DFT results

Formula  Space group  System  Functional  Remark  Result
GaN  -  Na interstitial defect, direction-averaged, q = +1, n_def = 1e20 cm⁻³, carrier-phonon scattering not included  r2SCAN + T-matrix and Boltzmann transport  this method missed its lab check on dopants that give free carriers; the defect's scattering is probably a little low  κ_L (300 K, massless defect, IFC perturbation only) 146 W/(m·K)
diffusion of the pair of substitutional W and a vacancy on Ti sites along the (011) twin boundary in C54 TiSi2  -  with a the shortest axis and c the longest  DFT (r2SCAN)  not checked against measurements  E_seg relative to the same defect in bulk TiSi2 (negative = bound) -0.39 eV
hexagonal Co  P63/mmc  cleavage along a (0001) plane decorated with B interstitials, Γ_B = 4.78 nm⁻² (1 per 4 primitive 2D cells), cell charge q = 0, cleavage between atomic planes spaced by 1.98 Å, pre-cleavage state with B in the host  DFT-PBEsol  -  Bader charge on B -0.19 e; closest B-Co contact 1.879 Å; magnetic moment on the B atom 0.09 μB; elongation along the sheet normal 0.26 Å
the gas-phase reaction Hf(CH3O)(MeCp)2(CH3) + Si(NH2)4 → Hf(CH3O)(MeCp)(CH3)(NH2) + Si(NH2)3(cyclo[C(CH3)CHCHCHCH])  -  second reactant: a molecular model of an amino group; surface modeled: silicon nitride  transition-state theory with Eckart tunneling on PW6B95-D3(BJ)//ωB97X-D3(BJ)  not checked against measurements; another of the model's groups binds in the highest saddle, which may lie too low  base-10 logarithm of the limiting high-pressure rate constant k_∞ in cm³ molecule⁻¹ s⁻¹ at 100 °C -33.6; base-10 logarithm of the limiting high-pressure rate constant k_∞ in cm³ molecule⁻¹ s⁻¹ at 200 °C -30.2; base-10 logarithm of the limiting high-pressure rate constant k_∞ in cm³ molecule⁻¹ s⁻¹ at 300 °C -27.9; base-10 logarithm of the limiting high-pressure rate constant k_∞ in cm³ molecule⁻¹ s⁻¹ at 400 °C -26.3
decomposition of surface-bound MoCl5 to surface-bound MoCl4 and Cl on Mo(321) with 7.2 coadsorbed CO per nm²  -  simulation cell of 1.11 nm² in the surface plane  r2SCAN+rVV10//rev-vdW-DF2  the same calculation in rev-vdW-DF2 missed its lab check on clean surfaces' barriers; the layer rearranges into a higher form than its reference, and a lower one may exist; it may split as it lands  activation energy (E_a) relative to the adsorbed reactant state 0.07 eV
reaction Me-amd* → CH3NC(CH3)NCH2* + H* on Ni/Si-terminated NiSi(010) (axes b < a < c)  -  Me-amd: N,N'-dimethylacetamidinate  rev-vdW-DF2  the barrier may be too low, as DFT didn't follow the whole path  stretched C-H bond length in the TS geometry (bond breaking) 1.64 Å; abs(ν_imag) at the TS, rigid slab 449 1/cm; total net Bader charge of the adsorbed species in the TS geometry -1.78 e; ZPE difference between transition state and initial state -0.20 eV
hexagonal Ti5Si3  P63/mcm  Mn5Si3-type, (01-10)[0001] shear, other stress components relaxed  RPBE  not checked against measurements  engineering shear strain γ at the ideal shear strength 23.5 %
uncovered (0001) face of ruthenium  -  C atom (in C13H17HfO; bonded to H, 2 C and Hf; one of 6 alike) of reacted Hf(MeCp)2Me(OMe) (split into C13H17HfO (on Ru) and CH3 (on Ru)), 0.63 nm⁻² coverage  r2SCAN ΔSCF on r2SCAN+rVV10 geometries  not checked against measurements; other products may be lower  initial-state part of the C 1s shift (relative to C bonded to H, 2 C and Hf in gaseous Hf(MeCp)2Me(OMe), a weighted mean over 8 such atoms, after adding the adsorbate-free surface's work function) 1.82 eV
cubic NiAl  Pm-3m  Bi diffusion by exchange with a vacancy, starting from Bi_Ni + V_Ni, lowest-energy pair with Bi moved to the Al site  DFT (r2SCAN)  not checked against measurements; an upper bound; activation energies built on it missed their lab check  3D migration barrier 2.58 eV; E_saddle,max (solute hops) − E_min (solute–vacancy pair) 1.30 eV
monoclinic ZrO2  P21/c  C on O's site next to Si on Zr's site, charge -1, spin 1/2, on the O site with 4 Zr at a mean 2.21 Å, about C1 symmetry  DD-PBE0 on HSE06 geometries  this charge is never the stable one  total net spin on carbon atoms 0.71 electrons; total net spin on oxygen atoms 0.18 electrons; total net spin on silicon atoms 0.00 electrons; total net spin on zirconium atoms 0.11 electrons
regular bond between Ga and O near the interface of amorphous SiO2 on β-phase Ga2O3(-201)  -  0.0 Å into the β-Ga2O3 from interface 1, total charge 0, reaction: Ga-O + HF → Ga-F + H-O  HISS  one path at one site in one model; a route with other bond changes is lower; may include a change elsewhere in the stack; not checked against measurements  E_TS − E(site⁰) − E(HF, gas) 1.55 eV
uncovered (111) face of copper  -  Sb atom (in H2Sb; bonded to 2 H, and to 3 Cu of the surface) of reacted SbH3 (split into H2Sb (on Cu) and H (on Cu)), 1.14 nm⁻² coverage  r2SCAN ΔSCF on r2SCAN+rVV10 geometries  not checked against measurements; other products may be lower  work-function-corrected Sb 3d5/2 binding energy shift vs. Sb with 3 bonded H neighbours in SbH3 vapour (Φ of the adsorbate-free surface added) -2.59 eV; antimony 3d5/2 chemical shift (initial-state part, relative to antimony bonded to 3 H in SbH3 vapour, after adding the work function of the surface without adsorbates) 0.99 eV; final-state (FS) term of the Sb 3d5/2 CLS (ref. Sb bound to 3 H in SbH3 gas, adsorbate-free surface WF added) -3.58 eV
InSb (F-43m) with S on 3.12% of the Sb sites (4.5×10²⁰ cm⁻³)  -  periodic array of neutral dopants, at the undoped r2SCAN+rVV10 lattice, no spin-orbit coupling  HSE06 on r2SCAN geometries  not checked against measurements  doped-to-undoped band velocity ratio at the Fermi surface, corrected for supercell band folding 0.99; unfolded spectral weight at the Fermi level 90 %; S contribution to the band at the Fermi level 3.7 %; band weight on replaced host atom (undoped, at FS) 1.5 %
F-substituted a-HfO2 that started with 6.7 OH per nm², with 3.3 F per nm² replacing OH  -  recoil ejection of HfF2 from the surface, HfF2 incl. shared ligands, outward surface-normal kick, 4 Hf-O, 1 F-Hf surface bonds, Hf 1.91 Å below the top atom, 1.19 nm² cell, 0 K  DFT (r2SCAN)  a learned potential made the glass  mean partial charge from Bader analysis on the oxygen attached to it before momentum transfer -1.29 e
Mg/Ti co-substituted wurtzite GaN with cation-site fractions of 8.33% Mg and 8.33% Ti  -  (0001) film under -2% biaxial strain, one quasirandom Ga40Mg4Ti4N48 supercell, lowest of the unconstrained polarization-reversal paths found, 48 f.u. reversed  DFT (LDA)  not checked against measurements  polarization reversal barrier 113.9 meV per formula unit
amorphous HfO2 on single-layer MoS2  -  O atom (bonded to 3 Hf at 1.97 to 2.20 Å; 2.1 Å from the defect's centre; 3.3 Å into the amorphous HfO2 from the interface) at an O vacancy (charge 0; 4.2 Å into the amorphous HfO2 from the interface) in a stack  r2SCAN ΔSCF on HSE06+D3(BJ) geometries  atoms' shifts narrowly missed their lab check; one small model of the interface  O 1s core-level shift relative to the same atom in the defect-free structure 0.38 eV